Simulation summary

Crystal  Theory  Remark  Result
Fm-3m Au(111) on R3m GeTe(11-20)  r2SCAN+rVV10 with HSE06 band edges  this method failed a lab check: a barrier's change between two metals on one substrate  Φ_Bn 0.677 eV
MoB(001)/SnF3(100)  r2SCAN+rVV10 with HSE06 band edges  this method failed a lab check: a barrier's change between two metals on one substrate  Φ_Bn 0.720 eV; Φ_Bp 3.25 eV